Formula & Symmetry & Method & Mean interband ε2 from 800 to 2500 nm \\
\hline
SrCa2GeN & P4/mmm & r2SCAN meta-GGA & 9.0 \\
TaMoIrPt & Pmmm & r2SCAN meta-GGA & 28 \\
Pd$_{4}$Ba$_{3}$As$_{4}$ & Pmmm, no. 47 & r2SCAN meta-GGA & 14 \\
SbAs$_{2}$ & C2/m, no. 12 & r²SCAN+rVV10 & 8.8 \\
Cu$_{2}$Pt$_{2}$La$_{3}$Ge$_{4}$ & Immm, no. 71 & r2SCAN meta-GGA & 29 \\
RuMn$_{2}$Sr$_{3}$O$_{9}$ & P$\bar{3}$m1, no. 164 & r²SCAN+U & 5.0 \\
GaCuPdMg & F$\bar{4}$3m, no. 216 & r2SCAN meta-GGA & 7.0 \\
AlNb$_{4}$Sb$_{2}$ & I4/mcm, no. 140 & r2SCAN meta-GGA & 30 \\
AgPd$_{5}$Sb & P4/mmm, no. 123 & r2SCAN meta-GGA & 29 \\
HfPt4Zn2Ga & P4/mmm & r2SCAN meta-GGA & 21 \\
AlCr$_{2}$V$_{2}$ & R$\bar{3}$m, no. 166 & r2SCAN meta-GGA & 28 \\
Sn$_{3}$Rh$_{9}$Y$_{3}$P$_{2}$ & P$\bar{6}$2m, no. 189 & r2SCAN meta-GGA & 30 \\
IrScLa & P4/nmm, no. 129 & r2SCAN meta-GGA & 24 \\
Chevrel phase Mo$_{6}$LuS$_{8}$ & - & r2SCAN meta-GGA & 2.8 \\
Rh$_{6}$CaSiP$_{3}$ & P$\bar{6}$m2, no. 187 & r2SCAN meta-GGA & 29 \\
La$_{3}$Ge$_{4}$ & Immm, no. 71 & r2SCAN meta-GGA & 29 \\